Calculated properties

Calculations on the barium magnesium cadmium telluride BaMgCdTe3 in No. 63 with r2SCAN yield a formation energy of -1.17 eV/atom. Calculations on YGe3 in R-3m with r2SCAN yield a magnetic moment of 0.00 μB/atom. Calculations on the gallium zirconium oxide Ga2ZrO5 in No. 63 with r2SCAN yield a density of 5.34 g/cm³, an energy above competing phases of 98 meV/atom and a cohesive energy of 5.81 eV/atom. Calculations on the zinc beryllium selenide Zn2BeSe3 in No. 9 with r2SCAN yield a formation energy of -0.87 eV/atom. Calculations on Ir2PtGe7 in I4/mmm with r2SCAN yield a magnetic moment of 0.00 μB/atom. With derived from a search for surface states (r2SCAN), we obtain for the zinc beryllium sulfide ZnBeS2 in No. 31 a share of the crystal's semilocal gap that the face keeps of 99 %. Calculations on the (001) face of magnesium manganese nitride MgMn4N5 in No. 87 (slab: large) with r2SCAN yield an adsorption energy of H by r2SCAN of -0.37 eV. With r2SCAN, we obtain for the (101) face of tungsten silicide WSi in No. 62 a surface energy of 2.14 J/m2. With r2SCAN, we obtain for interstitial H in Co5Al3 in P4/mmm (remark: in a cell of 16 atoms) a binding energy of one added H atom of -0.52 eV and a volume that one added H atom takes up of 1.6 Å³. With r2SCAN+rVV10, we obtain for the Ba-Mn-Ni compound Ba2MnNi2 in No. 164 a largest atomic moment of 3.69 μB, a magnetisation of 0.00 T, a size of the spin polarisation at Fermi level of 0.00 % and a lead of parallel spins over the best other order of -133 meV per magnetic atom. With HSE06, we obtain for Bi8In3RuTa3WO28 in No. 1 a theoretical band gap of 1.53 eV. Calculations on BaAgCuSiSe4 in I-4 with r2SCAN yield a volume of 25.1 Å³/atom. Calculations on Co11Ga in P-3m1 with r2SCAN yield a volume of 10.9 Å³/atom. Calculations on hexagonal YAlO3 in No. 194 with r2SCAN+U ΔSCF, scaled to measurement yield an estimated energy of Ce³⁺'s lowest 4f-5d absorption of 2.98 eV. Calculations on the Ta-Ni-Ru compound TaNi2Ru in No. 63 with PBEsol yield a formation energy of -0.34 eV/atom. Calculations on GaAl4P5 in Cmc21 with HSE06 yield a theoretical least direct gap of 2.88 eV and a theoretical band gap with spin-orbit coupling of 2.51 eV.